Calculated properties

r²SCAN run on CsN4RbV2 (F-43m, cubic) (remark: doubtful: the cell and its end members may not have kept one structure) finished: enthalpy of mixing ΔH_mix from the Fd-3m end members RbVN2 and CsVN2 = -2.328 meV/atom